Relaxed structures from a DFT study of the reaction N2H4* → NH2NH* + H* on Ru(0001) precovered with 1.3 cod per nm²

They can include metastable forms and reference structures, such as a clean host or a free molecule. Learned potentials proposed many of the starting structures, and made any amorphous part.

A slab (C16H24Ru100), relaxed in rev-vdW-DF2 with the first 50 atoms held:
140
Lattice="13.5531 0 0 -6.7765 11.7373 0 0 0 25" pbc="T T F"
Ru 0 1.565 6
Ru 2.711 1.565 6
Ru 5.421 1.565 6
Ru 8.132 1.565 6
Ru 10.842 1.565 6
Ru -1.355 3.912 6
Ru 1.355 3.912 6
Ru 4.066 3.912 6
Ru 6.777 3.912 6
Ru 9.487 3.912 6
Ru -2.711 6.26 6
Ru 0 6.26 6
Ru 2.711 6.26 6
Ru 5.421 6.26 6
Ru 8.132 6.26 6
Ru -4.066 8.607 6
Ru -1.355 8.607 6
Ru 1.355 8.607 6
Ru 4.066 8.607 6
Ru 6.776 8.607 6
Ru -5.421 10.955 6
Ru -2.711 10.955 6
Ru 0 10.955 6
Ru 2.711 10.955 6
Ru 5.421 10.955 6
Ru 1.355 0.782 8.138
Ru 4.066 0.782 8.138
Ru 6.777 0.782 8.138
Ru 9.487 0.782 8.138
Ru 12.198 0.782 8.138
Ru 0 3.13 8.138
Ru 2.711 3.13 8.138
Ru 5.421 3.13 8.138
Ru 8.132 3.13 8.138
Ru 10.843 3.13 8.138
Ru -1.355 5.477 8.138
Ru 1.355 5.477 8.138
Ru 4.066 5.477 8.138
Ru 6.777 5.477 8.138
Ru 9.487 5.477 8.138
Ru -2.711 7.825 8.138
Ru 0 7.825 8.138
Ru 2.711 7.825 8.138
Ru 5.421 7.825 8.138
Ru 8.132 7.825 8.138
Ru -4.066 10.172 8.138
Ru -1.355 10.172 8.138
Ru 1.355 10.172 8.138
Ru 4.066 10.172 8.138
Ru 6.777 10.172 8.138
Ru 5.435 1.548 10.273
Ru 10.842 1.545 10.273
Ru -0.005 1.554 10.28
Ru 2.704 1.567 10.27
Ru 8.113 1.557 10.262
Ru -1.357 3.93 10.263
Ru 1.345 3.913 10.279
Ru 4.063 3.907 10.263
Ru 6.77 3.909 10.26
Ru 9.488 3.917 10.266
Ru -2.698 6.247 10.285
Ru -0.012 6.245 10.263
Ru 2.712 6.256 10.268
Ru 5.418 6.258 10.276
Ru 8.124 6.263 10.269
Ru -4.068 8.606 10.268
Ru -1.362 8.589 10.264
Ru 1.356 8.607 10.262
Ru 4.067 8.602 10.27
Ru 6.772 8.607 10.276
Ru -5.42 10.95 10.266
Ru -2.716 10.963 10.263
Ru 0 10.978 10.256
Ru 2.695 10.956 10.282
Ru 5.427 10.95 10.267
Ru 12.203 0.741 12.331
Ru 1.353 0.794 12.331
Ru 0.041 3.067 12.329
Ru 2.709 3.126 12.325
Ru 10.884 3.109 12.334
Ru 5.388 3.194 12.325
Ru 8.085 3.159 12.337
Ru 4.068 5.456 12.331
Ru 6.769 5.505 12.321
Ru -0.019 7.827 12.345
Ru 5.414 7.817 12.338
Ru 8.119 7.838 12.335
Ru -2.747 7.883 12.322
Ru 2.741 7.853 12.324
Ru -4.087 10.143 12.323
Ru 1.398 10.112 12.322
Ru -1.362 10.166 12.332
Ru 4.071 10.152 12.331
Ru 6.785 10.174 12.339
Ru 9.508 0.735 12.366
Ru 4.037 0.805 12.374
Ru 1.38 5.43 12.378
Ru 9.464 5.497 12.363
Ru 6.781 0.777 12.822
Ru -1.355 5.463 12.826
H 4.1 0.485 14.248
H 9.451 1.084 14.237
H 8.328 3.103 14.162
H 10.704 3.172 14.179
H 1.38 5.787 14.226
H 0.252 7.75 14.162
H -1.564 10.259 14.181
C 7.592 2.192 14.313
C -2.12 4.078 14.333
H 9.573 5.177 14.27
C -0.5 6.848 14.318
C -0.813 11.148 14.33
C 5.237 0.664 14.398
C 8.312 0.937 14.401
C -2.851 5.327 14.431
C 0.235 5.601 14.381
H -0.643 2.672 14.935
H 6.134 3.602 14.948
H -1.961 8.239 14.987
H 0.677 9.767 14.962
C 6.557 2.654 15.327
C -1.068 3.614 15.328
C 0.224 10.698 15.346
C -1.514 7.299 15.357
C 0.066 4.627 15.543
C 5.42 1.647 15.55
C -2.641 6.286 15.597
C 1.341 11.724 15.579
H 4.477 2.196 15.695
H 1.012 4.082 15.687
H -3.58 6.831 15.782
H 2.286 11.19 15.764
H 7.056 2.901 16.286
H -1.551 3.355 16.291
H -0.998 7.549 16.305
H -0.274 10.434 16.3
H 7.913 0.589 16.481
H 5.589 1.064 16.474
H -0.103 5.213 16.463
H -2.44 5.688 16.503
